Computed values

| formula | system | theory | remark | band velocity at the Fermi surface normalized to the undoped band's (corrected for the dopant array's band folding) | Bloch spectral weight of the unfolded band at the Fermi level E<sub>F</sub> [%] | relative Mg weight in the band's Fermi-surface states [%] | percentage contribution of the replaced atom to the undoped band at the Fermi level [%] |
|---|---|---|---|---|---|---|---|
| InSb (F-43m) with Mg replacing 3.12% of the In atoms (4.5×10²⁰ cm⁻³) | ordered doping with neutral centers, lattice parameters constrained to undoped r2SCAN+rVV10 values, excluding spin-orbit coupling | LAK on r2SCAN geometries | not checked against measurements | 0.97 | 99 | 0.3 | 0.7 |